atomic H adsorbed on Si-terminated TaSi2(10-12) precovered with 7.9 Si per nm², 1.53 nm² cell | rev-vdW-DF2 | shortest H–Si bond length between adsorbate and surface: 1.69 Å | shortest H–Ta bond length between adsorbate and surface: 1.97 Å
H* on Si-terminated NiSi₂(111) pre-covered with 5.2 H nm⁻², simulation cell of 1.15 nm² in the surface plane | rev-vdW-DF2 | shortest H–Si bond length between adsorbate and surface: 1.50 Å